HSE06-D3(BJ)//r2SCAN+rVV10 predicts that the etch step (*N)2(*NH)Si(NH2) + HF(g) → (*N)2SiF(NH2)···*NH2 (HF adding across the Si-N back bond (to *NH)) on amorphous Si$_3$N$_4$ functionalized with NH$_2$ (4.3/nm²) and NH (4.3/nm²) (at the Si that starts bonded to N at 1.71, N at 1.71, N at 1.81 and N at 1.85 Å, 1.16 nm² cell) (remark: one patch of a glass that a learned potential made; one site of one small amorphous model; the surface is metastable, as it has a lower form) has a calculated energy gap E$_g$ of the thin slab with its surface states prior to the reaction of 4.34 eV, a highest occupied orbital energy of the initial slab on the absolute vacuum scale of -5.17 eV, an E$_{LUMO}$ (slab, before reaction, vs. vacuum) of -0.83 eV and a calculated transition-state bandgap of the thin slab with surface states of 4.84 eV. HSE06-D3(BJ)//r2SCAN+rVV10 predicts that the reaction NH3(g) → NH2* + H* (dissociative adsorption; NH2 goes to the Si adatom and H to the Si rest atom) at an adatom and the nearest rest atom (bare Si and bare Si) on clean Si(111)-2×2 with adatoms (in-plane supercell area of 1.54 nm²) (remark: its k-points omit Γ, so the gap may be too wide) has a calculated initial band gap E$_g$ of the thin slab with its surface states of 1.12 eV, a top of the slab's occupied states referenced to vacuum before the step of -5.25 eV, a pre-reaction slab LUMO (vs. vacuum) of -4.13 eV, a calculated transition-state bandgap of the thin slab with surface states included of 1.03 eV and a calculated band gap E$_g$ of the thin slab with its surface states in the product-adsorbed configuration of 1.03 eV. HSE06-D3(BJ)//r2SCAN+rVV10 gives the reaction O-H* + TiI4 → O-TiI3* + HI (first ligand exchange) on α-cristobalite SiO2(101) with 4.9 single silanols per nm² (1.63 nm² cell) a calculated initial band gap E$_g$ of the thin slab with its surface states of 7.75 eV, a top of the slab's occupied states referenced to vacuum before the step of -9.20 eV, a pre-reaction slab LUMO (vs. vacuum) of -1.44 eV, a calculated band gap of the thin slab after the reaction step (surface states included, any gas-phase product removed) of 3.46 eV, a post-reaction HOMO level of the slab relative to E$_{vac}$ (any gaseous by-product removed) of -7.43 eV and a lowest unoccupied energy level of the product slab with respect to vacuum, without any gaseous by-product of -3.97 eV.